Computed values

At the r2SCAN+rVV10 level, K2 N2 O5 (P1) shows a volume per atom of 15.3 Å³/atom.

According to DFT (r2SCAN), Ba2 Ca1 O6 U1 (P21/c) has a volume per atom of 16.4 Å³/atom.

According to HSE06+D3, Ge3 S1 Se2 (Pnma) has a volume per atom of 22.6 Å³/atom.

According to r2SCAN+rVV10, Ba1 O4 Sb2 (C2/m) has a volume per atom of 20.7 Å³/atom.